Simulation summary

Q: What does DD-PBE0 give for absorbed moisture (a single H2O, molecular or as two -OH groups) in amorphous indium-gallium-zinc oxide with a metal atom ratio of 1:2:1 (mean over sites beside voids) (remark: a learned potential made the glass; not checked against measurements, and a related check on crystals missed)?
A: The energy change on splitting the molecule into two hydroxyl groups is -0.53 eV.

Q: What does HSE06 give for absorbed moisture (a single H2O, molecular or as two -OH groups) in amorphous indium-gallium-zinc oxide with a metal atom ratio of 2:1:3 (at a site beside a void where it rests at charge 0 as two hydroxyls, with O bonded to Zn at 2.01 Å, In at 2.18 Å, In at 2.30 Å, and O bonded to Zn at 1.92 Å, In at 2.13 Å) (remark: a learned potential made the glass; not checked against measurements, and a related check on crystals missed; one site in one model)?
A: The energy change on splitting the molecule into two hydroxyl groups is -0.90 eV.

Q: What does HSE06 (relaxed in HSE06) give for a water interstitial (H2O or 2 OH) in a-InGaZnO₄ (low density, 5.53 g cm⁻³) (at a site beside a void where it rests at charge 0 as two hydroxyls, with O bonded to Zn at 1.96 Å, In at 2.22 Å, and O bonded to In at 2.23 Å, In at 2.23 Å, In at 2.57 Å) (remark: a learned potential made the glass; not checked against measurements, and a related check on crystals missed; one site in one model; includes a lasting rearrangement of the glass)?
A: The energy change on splitting the molecule into two hydroxyl groups is -0.41 eV.

Task: estimate the HISS result for one added water molecule (whole or as two hydroxyls) in amorphous In-Ga oxide (In:Ga = 2:1) (at a site beside a void where it rests at charge 0 as two hydroxyls, with O bonded to Ga at 1.91 Å, In at 2.25 Å, and O bonded to In at 2.09 Å, In at 2.13 Å) (remark: a learned potential made the glass; not checked against measurements, and a related check on crystals missed; one site in one model).
Answer: energy change on splitting the molecule into two hydroxyl groups -0.85 eV

Task: estimate the HISS result for one added water molecule (whole or as two hydroxyls) in amorphous Ga-Zn oxide (Ga:Zn = 1:1) (at a site beside a void where it rests at charge 0 as two hydroxyls, with O bonded to Zn at 1.93 Å, Zn at 2.00 Å, Zn at 2.10 Å, and O bonded to Zn at 1.90 Å) (remark: a learned potential made the glass; not checked against measurements, and a related check on crystals missed; one site in one model).
Answer: energy change on splitting the molecule into two hydroxyl groups -0.08 eV

Task: estimate the HISS result for one added water molecule (whole or as two hydroxyls) in amorphous In-Ga-Zn oxide (In:Ga:Zn = 4:2:3) (at a site beside a void where it rests at charge 0 as two hydroxyls, with O bonded to In at 2.21 Å, In at 2.24 Å, Zn at 2.44 Å, and O bonded to In at 2.17 Å, In at 2.21 Å) (remark: a learned potential made the glass; not checked against measurements, and a related check on crystals missed; one site in one model).
Answer: energy change on splitting the molecule into two hydroxyl groups -0.31 eV

Q: What does HISS give for one added water molecule (whole or as two hydroxyls) in amorphous In-Ga oxide (In:Ga = 1:2) (at a site beside a void where it rests at charge 0 as two hydroxyls, with O bonded to In at 2.20 Å, In at 2.42 Å, In at 2.51 Å, and O bonded to Ga at 1.94 Å, Ga at 2.00 Å) (remark: a learned potential made the glass; not checked against measurements, and a related check on crystals missed; one site in one model)?
A: The energy change on splitting the molecule into two hydroxyl groups is -0.10 eV.

Task: estimate the HSE06 (relaxed in HSE06) result for absorbed moisture (a single H2O, molecular or as two -OH groups) in amorphous indium-gallium-zinc oxide with a metal atom ratio of 5:1:6 (at a site beside a void where it rests at charge 0 as two hydroxyls, with O bonded to Zn at 2.09 Å, In at 2.27 Å, In at 2.30 Å, and O bonded to Zn at 1.96 Å, Zn at 2.05 Å, Zn at 2.23 Å) (remark: a learned potential made the glass; not checked against measurements, and a related check on crystals missed; one site in one model; includes a lasting rearrangement of the glass).
Answer: energy change on splitting the molecule into two hydroxyl groups -0.21 eV